First-principles data

Calculations on the (100) surface of HfO2 in Pca21 (10.5 Å film) with GGA-PBE yield an ionisation energy of 7.02 eV.